Computed values

Task: estimate the HISS result for N on O's site near the interface of amorphous Al2O3 on amorphous InGaZnO4 (6.6 Å into the amorphous InGaZnO4 from interface 2, at a site bonded to 2 Ga + 1 In + 1 Zn) (remark: one site in one model; includes a wider rearrangement of the stack; not converged with the cell's size; an unsure charge correction; the same calculation in HSE06 missed its lab check).
Answer: transition level above valence band of amorphous InGaZnO4 (+5/-1) 2.51 eV

Task: estimate the HISS result for substitutional C on an O site with added H near the amorphous SiO$_2$/amorphous InGaZnO$_4$ interface (a-InGaZnO$_4$ side of interface 2, d = 6.4 Å) (remark: one site in one model; one charge is only metastable; includes a wider rearrangement of the stack; an unsure charge correction; its depth differs with its charge; the same calculation in HSE06 missed its lab check).
Answer: transition level above valence band of amorphous InGaZnO4 (+7/+6) 6.00 eV and transition level above valence band of amorphous InGaZnO4 (+5/+4) 5.55 eV

Q: What does r2SCAN give for substitutional zinc (Zn_Hf) near the interface in an amorphous HfO$_2$-on-InGaZnO$_4$ stack, both layers amorphous (site in the amorphous HfO$_2$ film, 1.3 Å off interface 2, CN = 6 (O)) (remark: one site in one model; a metastable level in HSE06; the glass itself may hold the carrier; the same calculation in HSE06 missed its lab check)?
A: The transition level above valence band of amorphous InGaZnO4 (-1/-2) is 1.07 eV.